Relaxed structures from a DFT study of N2O adsorbed on Ru(0001) precovered with 5.9 CH3 per nm²

They can include metastable forms and reference structures, such as a clean host or a free molecule. Learned potentials proposed many of the starting structures, and made any amorphous part.

A slab (C6H18N2ORu64), relaxed in rev-vdW-DF2 with the first 32 atoms held:
91
Lattice="10.8425 0 0 -5.4212 9.3898 0 0 0 22.5" pbc="T T F"
Ru 0 1.565 6
Ru 2.711 1.565 6
Ru 5.421 1.565 6
Ru 8.132 1.565 6
Ru -1.355 3.912 6
Ru 1.355 3.912 6
Ru 4.066 3.912 6
Ru 6.777 3.912 6
Ru -2.711 6.26 6
Ru 0 6.26 6
Ru 2.711 6.26 6
Ru 5.421 6.26 6
Ru -4.066 8.607 6
Ru -1.355 8.607 6
Ru 1.355 8.607 6
Ru 4.066 8.607 6
Ru 1.355 0.783 8.138
Ru 4.066 0.783 8.138
Ru 6.777 0.783 8.138
Ru 9.487 0.783 8.138
Ru 0 3.13 8.138
Ru 2.711 3.13 8.138
Ru 5.421 3.13 8.138
Ru 8.132 3.13 8.138
Ru -1.355 5.477 8.138
Ru 1.355 5.477 8.138
Ru 4.066 5.477 8.138
Ru 6.777 5.477 8.138
Ru -2.711 7.825 8.138
Ru 0 7.825 8.138
Ru 2.711 7.825 8.138
Ru 5.421 7.825 8.138
Ru 5.424 1.547 10.22
Ru -1.347 8.598 10.246
Ru 0.014 1.56 10.289
Ru 2.704 1.554 10.274
Ru 8.111 1.564 10.299
Ru -1.346 3.907 10.271
Ru 1.369 3.914 10.283
Ru 4.062 3.922 10.262
Ru 6.808 3.904 10.259
Ru 0.027 6.247 10.267
Ru -2.709 6.251 10.26
Ru 2.709 6.251 10.267
Ru 5.431 6.261 10.253
Ru -4.069 8.613 10.252
Ru 1.36 8.626 10.287
Ru 4.083 8.602 10.268
Ru 4.031 0.747 12.313
Ru 9.462 0.768 12.326
Ru 0.017 3.125 12.323
Ru 5.445 3.155 12.285
Ru -1.356 5.521 12.314
Ru 4.102 5.511 12.325
Ru 6.75 5.486 12.326
Ru -2.668 7.825 12.317
Ru -0.032 7.77 12.328
Ru 5.445 7.785 12.335
Ru 2.697 7.855 12.325
Ru 1.339 0.775 12.374
Ru 2.778 3.107 12.391
Ru 8.193 3.178 12.382
Ru 1.376 5.443 12.369
Ru 6.811 0.766 12.483
N 5.221 1.584 13.646
C 5.443 6.209 14.075
C -1.39 7.104 14.057
C 2.697 9.333 14.099
N 4.921 2.742 14.319
O 3.562 2.952 14.337
H 2.808 8.225 14.346
H 9.102 0.412 14.397
C 1.179 0.967 14.503
C 8.415 3.284 14.514
C 1.288 5.17 14.495
H 4.552 5.674 14.493
H 6.328 5.66 14.491
H -1.385 6.093 14.523
H 5.457 7.223 14.542
H -2.286 7.645 14.466
H -0.503 7.646 14.479
H 7.392 0.314 14.842
H 0.853 1.975 14.814
H 0.442 4.532 14.81
H 0.489 0.225 14.933
H 2.191 0.816 14.909
H 7.574 2.707 14.93
H -1.48 2.845 14.868
H 8.346 4.309 14.906
H 2.214 4.715 14.871
H 1.15 6.164 14.951

A slab (C6H18N2ORu64), relaxed in rev-vdW-DF2 with the first 32 atoms held:
91
Lattice="10.8425 0 0 -5.4212 9.3898 0 0 0 22.5" pbc="T T F"
Ru 0 1.565 6
Ru 2.711 1.565 6
Ru 5.421 1.565 6
Ru 8.132 1.565 6
Ru -1.355 3.912 6
Ru 1.355 3.912 6
Ru 4.066 3.912 6
Ru 6.777 3.912 6
Ru -2.711 6.26 6
Ru 0 6.26 6
Ru 2.711 6.26 6
Ru 5.421 6.26 6
Ru -4.066 8.607 6
Ru -1.355 8.607 6
Ru 1.355 8.607 6
Ru 4.066 8.607 6
Ru 1.355 0.783 8.138
Ru 4.066 0.783 8.138
Ru 6.777 0.783 8.138
Ru 9.487 0.783 8.138
Ru 0 3.13 8.138
Ru 2.711 3.13 8.138
Ru 5.421 3.13 8.138
Ru 8.132 3.13 8.138
Ru -1.355 5.477 8.138
Ru 1.355 5.477 8.138
Ru 4.066 5.477 8.138
Ru 6.777 5.477 8.138
Ru -2.711 7.825 8.138
Ru 0 7.825 8.138
Ru 2.711 7.825 8.138
Ru 5.421 7.825 8.138
Ru 1.362 3.906 10.235
Ru 0.012 1.56 10.258
Ru 2.704 1.578 10.276
Ru 5.443 1.575 10.275
Ru 8.127 1.551 10.272
Ru -1.353 3.915 10.263
Ru 4.072 3.889 10.292
Ru 6.768 3.912 10.268
Ru -2.719 6.248 10.263
Ru 2.712 6.248 10.266
Ru 0.008 6.257 10.251
Ru 5.441 6.251 10.265
Ru -4.064 8.608 10.265
Ru -1.338 8.6 10.263
Ru 1.359 8.619 10.261
Ru 4.075 8.61 10.259
Ru 1.393 0.747 12.35
Ru 4.05 0.747 12.307
Ru 9.508 0.825 12.336
Ru -0.028 3.102 12.311
Ru 8.167 3.11 12.319
Ru -1.319 5.512 12.328
Ru 1.325 5.479 12.323
Ru 4.081 5.526 12.314
Ru 0.024 7.774 12.329
Ru 2.749 7.813 12.312
Ru 5.385 7.81 12.333
Ru -2.705 7.857 12.314
Ru 6.774 0.736 12.378
Ru 5.411 3.129 12.398
Ru 2.713 3.153 12.395
Ru 6.832 5.488 12.372
C -1.321 2.369 14.048
C 0.071 6.239 14.084
C 4.061 7.033 14.053
C -2.694 9.384 14.053
N 2.969 3.196 14.327
O 5.211 3.176 14.395
H 1.84 0.527 14.49
H 3.616 0.536 14.465
C 6.738 0.549 14.515
H 9.529 1.338 14.49
H -0.432 2.891 14.489
H 8.612 2.87 14.47
C 7.108 5.565 14.503
H -0.805 5.73 14.544
H 0.975 5.703 14.479
H 4.095 5.999 14.481
H 0.105 7.263 14.527
H 3.16 7.523 14.497
H 4.946 7.568 14.486
H -2.683 8.368 14.515
H 5.844 0.022 14.883
H 7.626 0.034 14.91
H 6.697 1.576 14.904
H 6.304 4.93 14.901
H -2.776 5.156 14.856
H 7.011 6.587 14.9
N 3.951 3.171 15.037

A slab (C6H18N2ORu64), relaxed in rev-vdW-DF2 with the first 32 atoms held:
91
Lattice="10.8425 0 0 -5.4212 9.3898 0 0 0 22.5" pbc="T T F"
Ru 0 1.565 6
Ru 2.711 1.565 6
Ru 5.421 1.565 6
Ru 8.132 1.565 6
Ru -1.355 3.912 6
Ru 1.355 3.912 6
Ru 4.066 3.912 6
Ru 6.777 3.912 6
Ru -2.711 6.26 6
Ru 0 6.26 6
Ru 2.711 6.26 6
Ru 5.421 6.26 6
Ru -4.066 8.607 6
Ru -1.355 8.607 6
Ru 1.355 8.607 6
Ru 4.066 8.607 6
Ru 1.355 0.783 8.138
Ru 4.066 0.783 8.138
Ru 6.777 0.783 8.138
Ru 9.487 0.783 8.138
Ru 0 3.13 8.138
Ru 2.711 3.13 8.138
Ru 5.421 3.13 8.138
Ru 8.132 3.13 8.138
Ru -1.355 5.477 8.138
Ru 1.355 5.477 8.138
Ru 4.066 5.477 8.138
Ru 6.777 5.477 8.138
Ru -2.711 7.825 8.138
Ru 0 7.825 8.138
Ru 2.711 7.825 8.138
Ru 5.421 7.825 8.138
Ru 5.422 1.552 10.216
Ru -4.067 8.61 10.247
Ru 0.016 1.557 10.281
Ru 2.705 1.55 10.278
Ru 8.113 1.565 10.294
Ru -1.34 3.906 10.274
Ru 1.363 3.915 10.279
Ru 4.066 3.924 10.258
Ru 6.813 3.904 10.264
Ru 0.025 6.244 10.268
Ru -2.708 6.253 10.261
Ru 2.707 6.25 10.272
Ru 5.433 6.263 10.251
Ru -1.348 8.599 10.251
Ru 1.355 8.626 10.283
Ru 4.086 8.6 10.27
Ru 4.015 0.748 12.319
Ru 9.452 0.766 12.316
Ru 0.025 3.081 12.346
Ru 5.443 3.16 12.284
Ru -1.356 5.519 12.316
Ru 4.109 5.52 12.321
Ru 6.752 5.488 12.328
Ru -2.671 7.834 12.326
Ru -0.035 7.769 12.328
Ru 5.447 7.801 12.341
Ru 2.694 7.855 12.315
Ru 1.335 0.816 12.383
Ru 2.789 3.129 12.364
Ru 8.178 3.179 12.393
Ru 1.39 5.47 12.376
Ru 6.805 0.772 12.479
N 5.212 1.584 13.641
C 5.446 6.231 14.07
C -1.381 7.096 14.054
C 2.657 9.326 14.111
C 0.768 1.783 14.242
N 4.917 2.748 14.31
H 0.271 2.811 14.325
O 3.562 2.965 14.332
H 2.77 8.219 14.347
H 9.048 0.4 14.429
C 8.207 3.315 14.539
C 1.464 5.434 14.523
H 4.557 5.705 14.502
H 6.334 5.695 14.492
H -1.388 6.08 14.511
H 5.462 7.258 14.517
H -2.28 7.639 14.459
H -0.497 7.626 14.492
H 7.332 0.298 14.839
H 0.098 1.117 14.806
H 1.715 1.921 14.784
H 7.213 3.025 14.905
H -2.416 4.327 14.912
H 2.322 4.843 14.872
H 0.544 4.973 14.915
H 1.534 6.455 14.929
H 8.965 2.636 14.955

A slab (C6H18N2ORu64), relaxed in rev-vdW-DF2 with the first 32 atoms held:
91
Lattice="10.8425 0 0 -5.4212 9.3898 0 0 0 22.5" pbc="T T F"
Ru 0 1.565 6
Ru 2.711 1.565 6
Ru 5.421 1.565 6
Ru 8.132 1.565 6
Ru -1.355 3.912 6
Ru 1.355 3.912 6
Ru 4.066 3.912 6
Ru 6.777 3.912 6
Ru -2.711 6.26 6
Ru 0 6.26 6
Ru 2.711 6.26 6
Ru 5.421 6.26 6
Ru -4.066 8.607 6
Ru -1.355 8.607 6
Ru 1.355 8.607 6
Ru 4.066 8.607 6
Ru 1.355 0.783 8.138
Ru 4.066 0.783 8.138
Ru 6.777 0.783 8.138
Ru 9.487 0.783 8.138
Ru 0 3.13 8.138
Ru 2.711 3.13 8.138
Ru 5.421 3.13 8.138
Ru 8.132 3.13 8.138
Ru -1.355 5.477 8.138
Ru 1.355 5.477 8.138
Ru 4.066 5.477 8.138
Ru 6.777 5.477 8.138
Ru -2.711 7.825 8.138
Ru 0 7.825 8.138
Ru 2.711 7.825 8.138
Ru 5.421 7.825 8.138
Ru 5.423 1.549 10.217
Ru -1.343 3.904 10.247
Ru -1.335 8.587 10.249
Ru 0.017 1.56 10.275
Ru 2.7 1.561 10.269
Ru 8.108 1.554 10.292
Ru 1.364 3.908 10.277
Ru 4.062 3.923 10.264
Ru 6.797 3.906 10.257
Ru 2.701 6.248 10.281
Ru -2.705 6.257 10.267
Ru 0.019 6.251 10.265
Ru 5.43 6.258 10.252
Ru -4.063 8.61 10.271
Ru 1.357 8.622 10.283
Ru 4.085 8.604 10.265
Ru 4.033 0.762 12.297
Ru 9.468 0.772 12.319
Ru -0.023 3.135 12.333
Ru 5.444 3.163 12.29
Ru 8.181 3.165 12.337
Ru -1.345 5.419 12.313
Ru 4.109 5.51 12.33
Ru 6.759 5.489 12.329
Ru -2.658 7.844 12.332
Ru 5.444 7.783 12.333
Ru 2.695 7.857 12.32
Ru 1.349 0.77 12.374
Ru 2.772 3.116 12.391
Ru 1.386 5.483 12.382
Ru -0.057 7.768 12.361
Ru 6.813 0.77 12.486
N 5.218 1.605 13.641
C 8.147 0.018 14.104
C -1.412 3.833 14.086
C 5.468 6.222 14.072
C -1.175 7.745 14.227
N 4.911 2.754 14.329
O 3.551 2.965 14.338
H -2.317 7.792 14.322
H 9.144 0.493 14.367
H 2.851 8.314 14.368
C 1.326 0.784 14.521
H -0.496 3.313 14.47
H 8.559 3.289 14.53
H -1.421 4.844 14.544
C 1.582 5.545 14.523
H 4.594 5.678 14.506
H 6.371 5.684 14.471
H 5.484 7.236 14.538
H -0.901 6.854 14.808
H -0.84 8.652 14.755
H 0.585 0.084 14.937
H 7.444 0.412 14.858
H 2.326 0.519 14.894
H 1.106 1.8 14.881
H 2.408 4.901 14.858
H 1.736 6.569 14.894
H 0.651 5.167 14.97

A slab (C6H18N2ORu64), relaxed in rev-vdW-DF2 with the first 32 atoms held:
91
Lattice="10.8425 0 0 -5.4212 9.3898 0 0 0 22.5" pbc="T T F"
Ru 0 1.565 6
Ru 2.711 1.565 6
Ru 5.421 1.565 6
Ru 8.132 1.565 6
Ru -1.355 3.912 6
Ru 1.355 3.912 6
Ru 4.066 3.912 6
Ru 6.777 3.912 6
Ru -2.711 6.26 6
Ru 0 6.26 6
Ru 2.711 6.26 6
Ru 5.421 6.26 6
Ru -4.066 8.607 6
Ru -1.355 8.607 6
Ru 1.355 8.607 6
Ru 4.066 8.607 6
Ru 1.355 0.783 8.138
Ru 4.066 0.783 8.138
Ru 6.777 0.783 8.138
Ru 9.487 0.783 8.138
Ru 0 3.13 8.138
Ru 2.711 3.13 8.138
Ru 5.421 3.13 8.138
Ru 8.132 3.13 8.138
Ru -1.355 5.477 8.138
Ru 1.355 5.477 8.138
Ru 4.066 5.477 8.138
Ru 6.777 5.477 8.138
Ru -2.711 7.825 8.138
Ru 0 7.825 8.138
Ru 2.711 7.825 8.138
Ru 5.421 7.825 8.138
Ru -1.357 8.585 10.228
Ru 5.432 1.546 10.264
Ru -0.004 1.579 10.274
Ru 2.706 1.557 10.258
Ru 8.122 1.551 10.262
Ru -1.327 3.898 10.269
Ru 1.365 3.906 10.283
Ru 4.065 3.925 10.272
Ru 6.787 3.915 10.251
Ru -2.707 6.273 10.266
Ru 0.002 6.252 10.258
Ru 2.729 6.254 10.275
Ru 5.412 6.254 10.255
Ru -4.047 8.59 10.271
Ru 1.365 8.626 10.287
Ru 4.067 8.606 10.26
Ru 1.287 0.74 12.329
Ru 4.017 0.759 12.307
Ru 9.492 0.762 12.334
Ru 5.459 3.15 12.317
Ru 8.154 3.171 12.31
Ru -1.393 5.45 12.325
Ru 1.359 5.516 12.325
Ru 6.806 5.46 12.315
Ru 0.022 7.8 12.318
Ru 2.671 7.812 12.34
Ru 5.415 7.853 12.32
Ru 6.762 0.823 12.398
Ru 2.751 3.101 12.379
Ru 0.069 3.158 12.388
Ru 4.097 5.503 12.389
Ru -2.663 7.858 12.38
N 4.191 2.128 13.752
C 8.099 4.656 14.039
C 5.367 9.373 14.04
C 1.326 7.132 14.055
O 6.196 1.268 14.328
H 9.864 0.493 14.438
N 5.342 2.374 14.362
H 0.812 0.502 14.514
C 0.316 3.255 14.521
H 8.07 3.617 14.463
H -1.862 5.159 14.504
H 7.195 5.174 14.455
C 4.145 5.46 14.53
H 1.344 6.121 14.522
H 0.458 7.685 14.493
H 2.23 7.669 14.456
C -2.547 7.952 14.527
H 5.352 8.339 14.47
H 1.277 2.84 14.867
H 0.234 4.282 14.908
H 3.264 4.897 14.879
H 5.036 4.931 14.896
H -1.678 7.394 14.907
H -3.458 7.488 14.938
H -2.469 8.985 14.896
H -0.503 2.661 14.958
H 4.117 6.47 14.965

A slab (C6H18N2ORu64), relaxed in rev-vdW-DF2 with the first 32 atoms held:
91
Lattice="10.8425 0 0 -5.4212 9.3898 0 0 0 22.5" pbc="T T F"
Ru 0 1.565 6
Ru 2.711 1.565 6
Ru 5.421 1.565 6
Ru 8.132 1.565 6
Ru -1.355 3.912 6
Ru 1.355 3.912 6
Ru 4.066 3.912 6
Ru 6.777 3.912 6
Ru -2.711 6.26 6
Ru 0 6.26 6
Ru 2.711 6.26 6
Ru 5.421 6.26 6
Ru -4.066 8.607 6
Ru -1.355 8.607 6
Ru 1.355 8.607 6
Ru 4.066 8.607 6
Ru 1.355 0.783 8.138
Ru 4.066 0.783 8.138
Ru 6.777 0.783 8.138
Ru 9.487 0.783 8.138
Ru 0 3.13 8.138
Ru 2.711 3.13 8.138
Ru 5.421 3.13 8.138
Ru 8.132 3.13 8.138
Ru -1.355 5.477 8.138
Ru 1.355 5.477 8.138
Ru 4.066 5.477 8.138
Ru 6.777 5.477 8.138
Ru -2.711 7.825 8.138
Ru 0 7.825 8.138
Ru 2.711 7.825 8.138
Ru 5.421 7.825 8.138
Ru 8.136 1.557 10.246
Ru 0.01 1.567 10.269
Ru 2.709 1.559 10.273
Ru 5.432 1.554 10.266
Ru -1.352 3.907 10.261
Ru 1.357 3.911 10.266
Ru 4.077 3.906 10.265
Ru 6.782 3.919 10.264
Ru 5.438 6.248 10.261
Ru -2.716 6.258 10.268
Ru 0.01 6.26 10.252
Ru 2.713 6.25 10.268
Ru -4.048 8.606 10.27
Ru -1.351 8.598 10.272
Ru 1.347 8.61 10.261
Ru 4.074 8.609 10.267
Ru 1.342 0.748 12.32
Ru 4.06 0.801 12.344
Ru 6.811 0.781 12.343
Ru 9.477 0.803 12.344
Ru 2.75 3.115 12.33
Ru 5.4 3.109 12.327
Ru 8.126 3.082 12.326
Ru -1.325 5.503 12.331
Ru 1.331 5.487 12.344
Ru 4.064 5.521 12.328
Ru -2.712 7.839 12.322
Ru 2.751 7.8 12.322
Ru 5.408 7.815 12.332
Ru 0.04 3.106 12.372
Ru 6.815 5.462 12.371
Ru -0.004 7.797 12.351
C 4.041 7.046 14.045
C 8.114 1.525 14.059
C 4.088 2.354 14.057
C 0.003 6.271 14.06
H 7.222 0.986 14.479
H 9.014 1.015 14.493
H 4.101 1.31 14.471
H 8.095 2.552 14.499
C 0.308 2.892 14.502
H 3.22 2.87 14.532
H 5.007 2.854 14.467
C 6.998 5.423 14.515
H -0.868 5.74 14.516
H 0.92 5.758 14.46
H 4.041 6.008 14.472
H 0.004 7.301 14.501
H 3.153 7.562 14.495
H 4.945 7.557 14.468
H 0.556 1.862 14.812
H 1.088 3.563 14.891
H 7.839 4.806 14.869
H -3.694 6.449 14.887
H -0.648 3.167 14.976
H 6.07 5.024 14.955
N -2.12 8.687 16.09
N -3.246 8.809 16.183
O -4.426 8.935 16.26

A slab (C6H18N2ORu64), relaxed in rev-vdW-DF2 with the first 32 atoms held:
91
Lattice="10.8425 0 0 -5.4212 9.3898 0 0 0 25" pbc="T T F"
Ru 0 1.565 6
Ru 2.711 1.565 6
Ru 5.421 1.565 6
Ru 8.132 1.565 6
Ru -1.355 3.912 6
Ru 1.355 3.912 6
Ru 4.066 3.912 6
Ru 6.777 3.912 6
Ru -2.711 6.26 6
Ru 0 6.26 6
Ru 2.711 6.26 6
Ru 5.421 6.26 6
Ru -4.066 8.607 6
Ru -1.355 8.607 6
Ru 1.355 8.607 6
Ru 4.066 8.607 6
Ru 1.355 0.783 8.138
Ru 4.066 0.783 8.138
Ru 6.777 0.783 8.138
Ru 9.487 0.783 8.138
Ru 0 3.13 8.138
Ru 2.711 3.13 8.138
Ru 5.421 3.13 8.138
Ru 8.132 3.13 8.138
Ru -1.355 5.477 8.138
Ru 1.355 5.477 8.138
Ru 4.066 5.477 8.138
Ru 6.777 5.477 8.138
Ru -2.711 7.825 8.138
Ru 0 7.825 8.138
Ru 2.711 7.825 8.138
Ru 5.421 7.825 8.138
Ru -4.067 8.603 10.249
Ru 0.005 1.568 10.263
Ru 2.716 1.564 10.273
Ru 5.429 1.573 10.262
Ru 8.137 1.562 10.261
Ru -1.345 3.896 10.269
Ru 1.356 3.91 10.254
Ru 4.084 3.908 10.273
Ru 6.776 3.907 10.255
Ru -2.705 6.266 10.258
Ru 0.014 6.267 10.263
Ru 2.715 6.253 10.267
Ru 5.411 6.256 10.261
Ru -1.338 8.594 10.283
Ru 1.354 8.597 10.262
Ru 4.079 8.6 10.275
Ru 1.353 0.745 12.34
Ru 4.081 0.78 12.308
Ru 6.809 0.761 12.327
Ru 9.452 0.776 12.334
Ru 0.026 3.128 12.348
Ru 2.684 3.161 12.339
Ru 8.138 3.172 12.33
Ru 1.364 5.448 12.344
Ru 6.791 5.446 12.333
Ru -1.392 5.458 12.311
Ru 4.075 5.493 12.315
Ru 2.727 7.843 12.338
Ru -2.744 7.857 12.339
Ru 5.387 3.098 12.372
Ru -0.033 7.816 12.376
Ru 5.441 7.809 12.361
C 8.146 0.019 14.048
C 8.124 4.688 14.048
C 1.339 3.919 14.061
C -4.077 8.613 14.061
H 1.313 0.267 14.479
H 7.241 0.508 14.488
H 9.032 0.544 14.494
C 5.073 2.776 14.48
H 0.423 3.401 14.464
H 2.212 3.412 14.538
H 8.131 3.649 14.474
H 1.316 4.961 14.479
H -1.83 5.207 14.487
H 7.217 5.188 14.48
C -0.257 7.92 14.513
H -3.205 8.111 14.543
H 5.849 8.092 14.46
H 2.742 8.362 14.456
H 4.389 1.947 14.746
H 6.05 2.565 14.945
H 4.663 3.7 14.919
H -1.095 7.316 14.892
H -0.408 8.959 14.856
H 0.672 7.537 14.965
N 3.325 6.157 16.453
N 4.456 6.135 16.556
O 5.642 6.115 16.651

A slab (C6H18N2ORu64), relaxed in rev-vdW-DF2 with the first 32 atoms held:
91
Lattice="10.8425 0 0 -5.4212 9.3898 0 0 0 25" pbc="T T F"
Ru 0 1.565 6
Ru 2.711 1.565 6
Ru 5.421 1.565 6
Ru 8.132 1.565 6
Ru -1.355 3.912 6
Ru 1.355 3.912 6
Ru 4.066 3.912 6
Ru 6.777 3.912 6
Ru -2.711 6.26 6
Ru 0 6.26 6
Ru 2.711 6.26 6
Ru 5.421 6.26 6
Ru -4.066 8.607 6
Ru -1.355 8.607 6
Ru 1.355 8.607 6
Ru 4.066 8.607 6
Ru 1.355 0.783 8.138
Ru 4.066 0.783 8.138
Ru 6.777 0.783 8.138
Ru 9.487 0.783 8.138
Ru 0 3.13 8.138
Ru 2.711 3.13 8.138
Ru 5.421 3.13 8.138
Ru 8.132 3.13 8.138
Ru -1.355 5.477 8.138
Ru 1.355 5.477 8.138
Ru 4.066 5.477 8.138
Ru 6.777 5.477 8.138
Ru -2.711 7.825 8.138
Ru 0 7.825 8.138
Ru 2.711 7.825 8.138
Ru 5.421 7.825 8.138
Ru 8.144 1.55 10.279
Ru 0.001 1.563 10.259
Ru 2.717 1.572 10.267
Ru 5.429 1.565 10.266
Ru -1.348 3.91 10.271
Ru 1.377 3.897 10.272
Ru 4.065 3.902 10.264
Ru 6.778 3.921 10.266
Ru -2.714 6.243 10.264
Ru 0.006 6.26 10.256
Ru 2.712 6.253 10.26
Ru 5.443 6.251 10.267
Ru -4.062 8.605 10.258
Ru -1.335 8.603 10.273
Ru 1.348 8.607 10.255
Ru 4.07 8.616 10.267
Ru 1.367 0.762 12.346
Ru 4.033 0.752 12.333
Ru 6.785 0.809 12.344
Ru 9.523 0.809 12.324
Ru -0.011 3.103 12.312
Ru 5.447 3.108 12.337
Ru 8.114 3.089 12.339
Ru -1.319 5.491 12.335
Ru 1.314 5.476 12.341
Ru 4.071 5.512 12.314
Ru 0.016 7.795 12.35
Ru 2.747 7.822 12.327
Ru 5.37 7.816 12.336
Ru -2.71 7.86 12.313
Ru 2.703 3.161 12.385
Ru 6.808 5.494 12.388
C 6.751 2.304 14.049
C 4.035 7.081 14.047
C -2.71 9.366 14.043
C 0.01 6.263 14.078
H 1.821 0.502 14.481
H 3.615 0.507 14.454
H 6.73 1.272 14.493
H 5.845 2.832 14.454
H 7.64 2.816 14.497
C 2.525 3.326 14.525
C 6.923 5.556 14.534
H -0.892 5.766 14.514
H 0.892 5.759 14.541
H 4.049 6.039 14.456
H 0.012 7.316 14.475
H 3.124 7.582 14.474
H 4.909 7.608 14.506
H -2.695 8.345 14.498
H 1.511 3.038 14.851
H 2.732 4.337 14.906
H 6.036 5.045 14.944
H 7.818 5.037 14.91
H 6.934 6.584 14.925
H 3.25 2.635 14.985
O -1.237 3.036 16.655
N -0.63 2.018 16.761
N -0.051 1.046 16.856
